Calculated properties

PW6B95-D3(BJ)//ωB97X-D3(BJ) predicts that gaseous Ni(HCOO)(acac) (acac: acetylacetonate) (remark: the singlet is spin-contaminated, so the true gap may be twice this; a ground state's spin is unsure) has an energy of the singlet state with respect to the triplet state of -1.0 kJ/mol.
ωB97M-V//ωB97X-D3(BJ) gives gaseous MoH2Cl2 (remark: the singlet is spin-contaminated, so the true gap may be twice this) an energy of the singlet state with respect to the triplet state of 34.5 kJ/mol.